Computed values

1. ZrSi₂ (No. 63), S hopping between interstitial positions, resting state: S_Si + kicked-out Si: RPBE on rescaled r2SCAN geometries (remark: not checked against measurements) activation energy for migration in the (010) plane neglecting zero-point energy 1.02 eV, ZPE-corrected (010) in-plane migration barrier (ZPE from r2SCAN) 1.01 eV